Calculated properties

Formula & Symmetry & Case & Method & Remark & Result \\
\hline
rutile SnO$_2$ & P4$_2$/mnm & Mo replacing Sn, M$_{tot}$ = 0 μ_B at q = +2, M$_{tot}$ = 1 μ_B at q = +1 & HSE06 & - & ΔQ (+2/+1) 1.90 amu^½ Å; largest atomic displacement between the +2 and +1 charge states 0.10 angstrom \\
the reaction RhCl(PF3)2* → RhCl(PF3)* + PF3* on Rh(111) precovered with 11.4 Al per nm² & - & 1.57 nm² cell & harmonic transition-state theory on optB88-vdW//rev-vdW-DF2 & the same calculation in rev-vdW-DF2 missed its lab check on clean surfaces' barriers; the surface itself rearranges; counts from the reactant's rearranged layer; the top may be too high, as its layer is in a higher form than the reactant's; the search may have missed a lower arrangement of the layer; may be too fast, as any rise to the separated fragments isn't counted & log10 of the reactive sticking probability at 300 °C 0.0 \\
abstraction reaction Ga(C$_2$H$_5$)$_3$ + F → Ga(CH$_3$CH)(C$_2$H$_5$)$_2$ + HF in the gas phase & - & - & ωB97M-V//ωB97X-D3(BJ) & this method missed its lab check on activation energies; the saddle lies below the separated products & enthalpy barrier at 298 K with respect to the free reactants on the doublet potential energy surface -182.9 kJ/mol \\
H at an O vacancy near the interface of a Hf$_{0.5}$Zr$_{0.5}$O$_2$/SiO$_2$ stack on Si(001) & - & 0.1 Å into the amorphous SiO2 from interface 2, the first interface of SiO2 with Hf0.5Zr0.5O2 & HISS & one site in one model; shallow levels aren't counted & equilibrium charge state for any Fermi level position in the Si gap 1 e \\
hydroxylated α-cristobalite SiO$_2$(101) (single silanols, 4.9 OH/nm²) & - & band of the symmetric Si-C stretch of CH3 bonded to Si (one mode per cell) at the reacting site after the step O-H* + SiMe3(NEt2) → O-SiMe2(NEt2)* + CH4, A$_{cell}$ = 1.6 nm² & r2SCAN+rVV10 & such values missed their lab check in r2SCAN+rVV10; the product may have lower forms; less sure, as it couples to atoms that were held & ω$_{harm}$ 606 cm^-1 \\
a free-standing (101) film of 6 cation layers cut from tetragonal (P42/nmc) ZrO2 & - & indexed on a 3.6 × 3.6 × 5.2 Å cell, bare, doped with 2 Dy for Zr and 1 O vacancy per 45 Å² cell, dopants in the outermost cation layer & r2SCAN+rVV10 & not checked against measurements; the k-mesh can miss a band edge; 4f levels left out & IP (surface near the dopants) 6.58 eV; ionization energy (IE) on the side opposite the dopants 7.03 eV; EA (surface nearest the dopants) 2.43 eV; electron affinity of the far surface 2.89 eV; computed band gap E$_g$ (counting any surface states) 4.14 eV \\
unfunctionalized RuO$_2$(110) & - & ordered monolayer of the alcohol C8H18O (R-OH → RO* + H*, R = octyl, H* on a surface anion), areal density 2.55 nm⁻², 1-molecule supercell & rev-vdW-DF2 & r2SCAN+rVV10's magnetism here may be an artefact; without spin, though the layer may be magnetic & count of tail torsion angles in the gauche state 0 per cell; mean number of surface anchoring bonds 1 per molecule; d(O_mol–Ru_surf) 1.95 angstrom \\
amorphous In-Ga-Zn oxide (In:Ga:Zn = 2:1:1) & - & In atom (with a share of the trapped electrons; neighbours O at 2.11, 2.13, 2.26, 2.42 and 2.47 Å; nearest metal In at 2.79 Å; 2.28 Å from the defect) at an O vacancy holding one H (charge -1; as H on metal; the missing O was bonded to 3 In and 1 Zn; nearest metals In at 1.8 Å, In at 2.1 Å, Zn at 2.2 Å, In at 2.3 Å and Ga at 3.2 Å) & HSE06 ΔSCF on r2SCAN geometries & not checked against measurements; a learned potential made the glass; it may ionize in a larger cell; metals trap two of the electrons, and in HSE06 such forms are almost never as stable as charge +1; without the cell's charged background, about 0.2 eV higher per unit of positive charge & In 3d BE shift vs. mean In BE of the defect-free film -0.57 eV \\
fluorine substituting for oxygen in amorphous indium gallium zinc oxide (In:Ga:Zn = 2:3:1) & - & for E$_F$ at the conduction band minimum and ½F$_2$ and ½O$_2$ reservoirs, at the oxygen site formerly bound to gallium at 1.86 and 1.87 Å and indium at 2.30 Å & HISS & a learned potential made the glass; not checked against measurements; one site in one model; includes a lasting rearrangement of the glass & formation energy of the defect in the +1 charge state -0.38 eV \\
WO$_2$Cl$_2$(ads) → WOCl$_2$(ads) + O(ads) on tetragonal WSi$_2$(112) (Si termination, O precoverage 12.1 nm⁻²) & - & lateral cell area: 1.24 nm² & harmonic transition-state theory on RPBE//rev-vdW-DF2 & the surface itself rearranges; the layer rearranges into a higher form than its reference, and a lower one may exist; an adsorbed state may be short-lived; it may split as it lands; the barrier may be far too high, as the path may not begin at the reactant's lowest pose; may include a further rebuilding of the surface; only an estimate, as no saddle converged; may be too fast, as any rise to the separated fragments isn't counted; the reactant is unbound in this method, so this means little & base-10 logarithm of the forward reaction rate constant in s⁻¹ at 200 °C 8.0; base-10 logarithm of the forward reaction rate constant in s⁻¹ at 300 °C 8.8; base-10 logarithm of the forward reaction rate constant in s⁻¹ at 400 °C 9.4 \\
NbOI$_2$-type monolayer NbOI$_2$ & - & uniaxially strained by +2% along the halide-bridged axis, chain direction fixed, relaxation started from a polar structure & HSE06 on r2SCAN+rVV10 geometries & not checked against measurements & 2D in-plane polarization P$_{in}$ 107 pC/m; effective charge from the dipole moment per metal atom divided by its polar displacement 9.4 e \\
an extra Ti atom in amorphous NbN & - & relaxed from the largest voids, mean over sites & PBEsol on r2SCAN geometries & the same calculation in r2SCAN missed its lab check; a learned potential made the glass; some hops end in hardly any well; an estimate, as the glass settled further at some sites; the glass settled further at some sites; single hops understate the barrier to diffusion & E$_{sol}$ at the saddle point of the easiest hop, referenced to bulk Ti -0.23 eV \\
zinc-blende ZnS & F-43m & W on Zn's site & DD-RSH-CAM & - & ZPL of the conduction-band-to-defect transition (initial charge state +2) 2.25 eV; Franck–Condon shift for electron capture at charge +2 0.47 eV; mean energy of the phonons coupled to electron capture by a center of charge +2 35 meV; lower limit of the Huang-Rhys parameter for electron capture at q = +2 13.3; classical electron capture barrier for charge state +2 1.70 eV; emission maximum assuming radiative electron capture by a center of charge +2 1.78 eV \\
hydroxylated wurtzite ZnO(0001), with 5.6 bridging OH per nm² & - & C atom (in C3H9O3Sn; bonded to 3 H and O; one of 3 alike) of the adsorbed product of the step O-H* + Sn(OMe)4 → O-Sn(OMe)3* + MeOH, coverage 0.92 per nm² & HSE06 ΔSCF on r2SCAN+rVV10 geometries & not checked against measurements; the slab has an unscreened polarization field; the product may have lower forms & core-level C 1s binding-energy shift (relative to C bonded to 3 H and O in gaseous Sn(OMe)4) -2.55 eV \\
amorphous ternary oxide containing indium and zinc in a mole ratio of 1 to 3 & - & Zn atom (bonded to 5 O; 3.14 Å from the defect) at an O vacancy holding two H (charge 0; as two H on metals; the missing O was bonded to 1 In and 3 Zn; nearest metals In at 2.0 Å, Zn at 2.1 Å, Zn at 2.1 Å, Zn at 2.3 Å and In at 3.3 Å) & LAK on r2SCAN geometries & such values missed their lab check; a learned potential made the glass; the sign means little, as η is near 1 & ⁶⁷Zn NQCC (C_Q) -11.9 MHz \\
α-Al2O3 & R-3c & Mo on Al's site, charge +2, spin 1/2, about C1 symmetry, nucleus: Al with 6 O at 1.80 to 2.06 Å, 2.89 Å from the atom with the most spin & r2SCAN on HSE06 geometries & the isotropic part lacks core polarization & isotropic ²⁷Al HFCC 21.4 MHz; ²⁷Al anisotropic hyperfine constant b (A∥ = a + 2b) 1.27 MHz \\
homogeneous gas-phase protolytic reaction between SiH$_2$Cl$_2$ and CH$_3$CH$_2$OH producing SiH$_2$ClOCH$_2$CH$_3$ and HCl & - & - & ωB97X-D3(BJ) & - & ΔS$_{rxn}$ at 298 K and 1 bar -12.3 J/(mol K); zero-point energy correction to the reaction enthalpy -9.3 kJ/mol \\
layer-doped Pca21 ZrO$_2$ (Al cation fraction 12.5%, adjacent cation planes parallel to the ab plane filled in succession, charge compensated by vacancies on 3.12% of the O sublattice) & - & zero external stress, Zr$_{28}$Al$_4$O$_{62}$ periodic cell, one domain, index 1 for the long axis and 3 for the polar axis, pointing along P relative to fluorite & PBEsol & not checked against measurements & elastic modulus C44 54 GPa; elastic modulus C55 32 GPa; elastic modulus C66 86 GPa \\
reaction Pt(Cp)* → Pt* + (Cp)* on Pt(111) & - & - & rev-vdW-DF2 & this method puts whole depositions too far uphill & reaction energy at infinite separation of the adsorbed species 0.04 eV \\
amorphous InGaZnO4 of low density (5.24 g/cm³) & - & hydroxyl's O at interstitial H (charge +1) & LAK on r2SCAN geometries & such values missed their lab check; a learned potential made the glass; some sites aren't minima in HSE06; some sites include a lasting rearrangement of the glass & mean absolute ¹⁷O NQCC (C_Q) of 36 oxygen sites 6.42 MHz; minimum absolute nuclear quadrupole coupling constant C_Q of oxygen-17 among 36 sites 5.11 MHz; maximum absolute nuclear quadrupole coupling constant C_Q of oxygen-17 among 36 sites 7.34 MHz; SD (1σ) of abs(C_Q) for ¹⁷O over 36 sites 0.59 MHz \\
interface-adjacent O vacancy for o-Hf$_{0.5}$Zr$_{0.5}$O$_2$(100) on a-Al$_2$O$_3$ & - & within a-Al$_2$O$_3$, 1.9 Å beyond interface 2, first shell of 3 Al & HSE06 & one site in one model; not converged with the cell's size; a lower structure may be missing; this method missed its lab check & CTL (+2/0) relative to the o-Hf$_{0.5}$Zr$_{0.5}$O$_2$ VBM 3.84 eV; (+2/0) thermodynamic charge transition level referenced to the conduction-band minimum of orthorhombic Hf$_{0.5}$Zr$_{0.5}$O$_2$, positive downward 1.73 eV; (+2/0) charge transition level above the VBM of amorphous Al$_2$O$_3$ 3.43 eV; depth of the (+2/0) defect level below the conduction band edge of amorphous Al$_2$O$_3$ 2.01 eV \\
zinc-blende AlAs & F-43m & Si on Al's site next to a vacancy of Al, in its lowest form at each charge & r²SCAN & the spin is unsure; not checked against measurements & algebraically smallest eigenvalue of P$_{ij}$, the elastic dipole tensor, in the 0 charge state (positive if the crystal expands) -8.1 eV; middle principal value of the elastic dipole tensor P$_{ij}$ at q = 0 (positive = expands the crystal) -7.9 eV; largest eigenvalue of the defect force-dipole tensor at charge 0 (positive when the defect expands the lattice) -1.8 eV \\
bond scission in HCOOH* to give HCO* and OH* on Ru(0001) with a pre-existing CH$_2$CHCH$_2$ adlayer of density 2.9 nm⁻² & - & lateral cell area: 1.02 nm² & harmonic transition-state theory on r2SCAN+rVV10//rev-vdW-DF2 & the same calculation in rev-vdW-DF2 missed its lab check on clean surfaces' barriers; an adsorbed state may be short-lived & base-10 logarithm of the per-site reverse rate constant in s⁻¹ at 300 °C and unit coverages 4.8 \\
HfF$_4$ (bulk) & C2/c & etch reaction HfF4(s) + 4 CH3COOH(g) → Hf(CH3COO)4(g) + 4 HF(g) & rev-vdW-DF2//r2SCAN+rVV10 & only r2SCAN+rVV10 has a lab check's verdict & energy change of the overall reaction per etched atom 2.52 eV \\
β-Si$_3$N$_4$(0001) functionalized with 6.0 F/nm² and 6.0 NH/nm² & - & one impact of a neutral 25 eV Ar atom, normal incidence aimed 0.15 Å from H and 0.52 Å from N, these being 0.7 Å above and 0.2 Å below the top respectively, slab at 0 K & PBEsol molecular dynamics & not checked against measurements; one trajectory, not a mean & maximum depth d$_{max}$ of Ar below the topmost host atom (negative above it) 0.23 angstrom; greatest recoil energy of any of the slab's atoms 4.89 eV \\
thermal ALD of CoSi2 on Si-terminated CoSi2(111) from CoCp(CO)2, then SiH3CH3 & - & doses: 10 Pa for 2 s then 100 Pa for 10 s, with 5 s purges & a mean-field microkinetic model on r2SCAN+rVV10//rev-vdW-DF2 (worse than guessing on published processes) & this model missed its lab check; growth from the precursor alone may be false; the model has no sink for the precursor's carbon, so any that stays limits growth; no growth of CoSi2, with solid C favoured; that may be false, as this functional puts deposition too far uphill & net Si GPC at 300 °C 0.013 atoms/nm²; net Co GPC at 400 °C 0.030 atoms/nm²; net Si GPC at 400 °C 0.059 atoms/nm² \\
Ga-O bond breaking by F⁻(aq) in Ga$_2$O$_3$ modeled as a GaCl$_2$(H$_2$O)-OGa(OH)$_2$(H$_2$O) cluster & - & 3 additional explicit water molecules, 1 M etchant, pathway in which the metal first binds the incoming group & PBE0-D3(BJ)/SMD//B3LYP-D4 & this method missed its lab check; the change with temperature is unreliable; the metal has fewer neighbors than in many solids, so may react far more easily than its film; the metal may hold too few waters; ωB97M-V's barriers on metals are below measured ones; forms with a further bridge, which can be much lower, were left out & log10 of the per-bond transition state theory rate in s⁻¹ at 80 °C in 1 M etchant 8.2 \\
H/Si(111) & - & reaction GaCH3(g) + H* → GaH(CH3)* (insertion in a surface bond) at a surface Si atom, lateral cell area of 1.15 nm² & RPBE//r2SCAN+rVV10 & not checked against measurements & activation energy from the adsorbed state 0.50 eV; E$_{TS}$ − E(separated reactants) 0.76 eV; backward reaction barrier 1.42 eV; effective energy barrier (largest climb from any state to any later state on the path) 0.76 eV \\
clean Si0.75Ge0.25(001)-2×1 & - & band of the wag of SiH2 bonded to two Si (mixed with the twist of SiH2 bonded to two Si; one mode per cell) at the reacting site after the step Si2H6(g) → Si2H5* + H* (at the two atoms of one dimer (bare Si and bare Si)), 2.4 nm² cell & r2SCAN+rVV10 & not checked against measurements; the product may have lower forms & infrared intensity per cell for polarization perpendicular to the surface 1.4 km/mol \\
single O atom inserted into amorphous Ta$_{39}$Al$_{14}$N$_{47}$ & - & results from individual cells averaged & r²SCAN & not checked against measurements; a most stable site has a host atom moved to another place, and a lower one may have been missed; a lower path may have been missed; an unconverged hop may be higher; the glass itself settled at a site, which makes this unsure; a learned potential made the glass & zero-point vibrational energy correction to the activation energy of diffusion -0.03 eV \\
fourth intermediate in the aqueous cleavage of the Si-N bond of Si(NH2)2(OH)-N(SiH3)2 (a cluster model of silicon nitride) by H3PO4 with H3O⁺ & - & 3 further explicit waters, etchant at 1 mol/L, its parts already together, associative path; at this point: adduct & ωB97M-V/SMD//B3LYP-D4 & - & Wiberg bond order between the central Si and the leaving N 0.43; central Si atomic charge (IAO) 1.76 e; IAO charge on the leaving N -1.07 e \\
bare (110) surface of rutile TiO$_2$ & - & surface Ti atom (bonded to 5 O, and to C of the adsorbate; 0.9 Å below the adsorbate-free surface's top heavy atom) beside the adsorbed product of the step InMe3 → InMe2* + Me*, areal coverage of 0.87 per square nanometer & r2SCAN ΔSCF on r2SCAN+rVV10 geometries & its lab check passed, but had no case like this; the product may have lower forms; less sure, as electrons probably drifted into a level that the hole pulls down; less sure for a transition metal in a compound & Ti 2p3/2 core-level shift with respect to the substrate line -0.32 eV; final-state contribution to the Ti 2p3/2 core-level shift relative to the substrate peak 0.16 eV \\